DFT results

A Ga atom (bonded to 4 O; 3.76 Å from the defect) at an O vacancy (charge 0; the missing O was bonded to 1 In and 2 Ga; nearest metals Ga at 1.7 Å, In at 1.9 Å, Ga at 2.4 Å, In at 3.3 Å and Ga at 3.4 Å) in amorphous InGaZnO4 (cooled at 3 K/ps) was studied in HSE06 on r²SCAN geometries (remark: such values missed their lab check; a learned potential made the glass), where its quadrupole coupling C_Q of ⁷¹Ga equals -20.1 MHz.